Computed values

According to DFT-PBEsol, trigonal ordered Hg0.5Zn0.5S(11-20) surface (space group P3m1, no. 156) (3.9 Å thick film) has a mean distance to the nearest neighbour of 2.297 Å, a distance between the film's outermost nuclei of 2.563 Å and a shortest distance between two atoms of 2.244 Å. At the PBE+D3(BJ) level, trigonal ordered WS1.5Se0.5 (space group P3m1, no. 156) shows a lattice constant a of 3.184 Å and a lattice constant c of 24.58 Å. According to DFT (LDA), orthorhombic ordered Sn0.5Ge0.5O2(0 1 0) surface (space group Cmmm, no. 65) (13.1 Å thick film) (remark: doubtful: it includes the strain energy of another functional's geometry) has a surface energy of 1.35 J/m2. At the LAK level, a neutral Mg vacancy (site 1 of 2) in Mg2ZnO3 (space group P-1) (24-atom cell) shows a net spin moment of the cell of 2 μB and a largest spin moment on one atom of 0.295 μB. At the DFT-PBE level, a neutral sodium-on-germanium antisite defect in tetragonal Na2Al2SiGe (space group P4mm, no. 99) (24-atom cell, μi = μi(pure element)) shows a formation energy of 1.95 eV. At the optB88-vdW level, tetragonal BaSiGe (space group I41md, no. 109) shows a density of states within about 0.4 eV of the Fermi level of 0.345 states/eV per atom. At the PBE+D3(BJ) level, a neutral vacancy on the nitrogen sublattice (next to 1 Hf and 3 Zr) in rhombohedral HfZrN2I2 (space group R3m, no. 160) (24-atom cell, μi = μi(pure element)) (remark: doubtful) shows a formation energy of 3.36 eV. At the RPBE level, tetragonal VNbO4(1 0 0) surface (space group I-4m2, no. 119) (3.9 Å thick film) shows a net magnetic moment of 0.30 μB/atom. According to r2SCAN+rVV10, a neutral vanadium-on-zirconium antisite defect in cubic Laves phase ZrV2 (supercell of 24 atoms) has a density of states within about 0.4 eV of the Fermi level of 1.802 states/eV per atom. At the DFT-PBEsol level, the (110) surface of B2 CoFe (space group Pm-3m) (7.9 Å film) shows a mean distance to the nearest neighbour of 2.381 Å, a distance between the film's outermost nuclei of 5.985 Å and a shortest distance between two atoms of 2.333 Å. According to rev-vdW-DF2, InGaC3N6 (space group R3c) has a mean electron effective mass of 0.92 m_e. According to DFT-PBEsol, tetragonal Ba2SbTaO6 (space group P4/mmm, no. 123) has a calculated band gap of 0.00 eV.